Q: What does HSE06 (relaxed in HSE06) give for a self-trapped hole center in the peroxide configuration (q = +2) in amorphous In-Ga-Zn oxide (10:1:1 cation ratio) (on atoms within a few Å of an O site at the top of the valence band, originally bonded to Zn at 1.99 Å, In at 2.00 Å, In at 2.05 Å) (remark: a learned potential made the glass; not checked against measurements, and a related check on crystals missed; one site in one model; includes a lasting rearrangement of the glass)?
A: The (+2/0) thermodynamic transition level below the conduction band edge is 1.29 eV and the (+2/0) thermodynamic transition level above the valence band edge is 0.89 eV.

Q: What does r2SCAN give for one F atom replacing one O atom in amorphous In-Zn oxide (In:Zn atomic ratio 1:5) (at an O site originally bonded to Zn at 1.94 Å, Zn at 1.94 Å, Zn at 1.96 Å, Zn at 1.96 Å) (remark: a learned potential made the glass; not checked against measurements; one site in one model; includes a lasting rearrangement of the glass; in a larger cell the conduction band may take its electrons)?
A: The (+1/-1) thermodynamic transition level below the conduction band edge is -0.93 eV.

Q: What does r2SCAN+rVV10 give for SiMe4 adsorbed on bare Ir(111) (coverage 0.98 per nm², intact)?
A: The net charge of the adsorbed species by Bader partitioning is 0.02 e and the work function shift upon adsorption is -0.53 eV.

Task: estimate the PBEsol result for the band of the antisymmetric deformation of SiH3 bonded to Si (4 modes per cell) at the reacting site after the step Si2H6(g) → SiH3* + SiH3* (at the two atoms of one dimer (bare Si and bare Si)) on otherwise H-terminated Si0.5Ge0.5(001)-(2×1) (2.5 nm² cell) (remark: the product may have lower forms).
Answer: mean harmonic wavenumber weighted by IR intensity 886 1/cm

Task: estimate the rev-vdW-DF2//r2SCAN+rVV10 result for the etch step (*Si)SiCl3 → *SiCl + SiCl2(g) (SiCl2 leaving; once the site has reacted with 2 HCl) on mono-Cl-terminated Si(100)-(2×1) (one Cl bonded to each dimer atom) (1.18 nm² cell) (remark: not checked against measurements; includes the strain of a crowded layer).
Answer: reaction energy to the adsorbed products, before desorption 0.70 eV

Q: What does optB88-vdW//rev-vdW-DF2 give for Ir(CH2CHCH2)(CO)3* → Ir(CH2CHCH2)(CO)2* + CO* on Si-terminated IrSi(011) (b < a < c) (remark: the same calculation in rev-vdW-DF2 missed its lab check)?
A: The activation energy from the adsorbed reactant is 0.11 eV and the energy of the activated complex relative to the reactant in the gas phase is -2.71 eV.

Q: What does r2SCAN+rVV10 give for an O atom (bonded to C, and to Cu of the surface) of intact adsorbed HCOOH on clean (111) surface of copper (coverage 1.14 per nm²)?
A: The bond distance R(O–C) is 1.22 Å, the oxygen–copper bond distance to the surface is 2.10 Å and the vertical distance above the highest heavy atom of the adsorbate-free surface is 2.2 Å.

Q: What does r2SCAN on r2SCAN+rVV10 geometries give for an unsupported (111) nanosheet comprising 10 cationic layers of orthorhombic Pca21-ZrO2 (polar axis c, with 4 H2O taken up on each face and 1 × (H⁺ taken off on the positive face and H⁺ added on the negative face) per 46 Å² cell) (remark: not checked against measurements; some molecules are loosely bound and turn easily; sensitive to the arrangement of H)?
A: The vacuum level step across the film (positive-polarization side minus negative-polarization side) is 1.04 eV.

Task: estimate the PBEsol + dilute-defect thermodynamics result for La vacancy in LaSi2 [I41/amd] (remark: the same calculation in r2SCAN missed its lab check on diffusion in compounds).
Answer: E_f^eff (300 °C, stoichiometric) 0.91 eV, E_f^eff (300 °C, 0.2 at.% excess La) 2.97 eV and E_f^eff (300 °C, 0.2 at.% excess Si) 0.14 eV

Q: What does r2SCAN give for the Al vacancy on Al-terminated θ-CuAl2(110) (top atoms shifted to the lowest form found in the cut's own cell) (remark: not checked against measurements; the path runs obliquely to this direction)?
A: The Vineyard frequency prefactor, [1-11] crossing hop is 5.4 THz and the magnitude of the imaginary phonon frequency at the diffusion saddle point, across [1-11] is 2.0 THz.

Task: estimate the r2SCAN result for Ag at an interstitial site in baddeleyite-type hafnium dioxide (in its lowest form at each charge) (remark: not checked against measurements).
Answer: (+3/+2) thermodynamic transition level above the valence band edge 0.53 eV, pressure dependence of the (+3/+2) level above EV, d(ET − EV)/dP -3 meV/GPa and d[EC − ε(+3/+2)]/dP 8 meV/GPa

Task: estimate the ωB97M-V//ωB97X-D3(BJ) result for dissociative electron capture by ScCl2(SH) in the gas phase giving ScCl2 + SH⁻ (remark: not checked against measurements; unsure, as CCSD(T) disagrees).
Answer: Eth (thermochemical, 0 K) 1.60 eV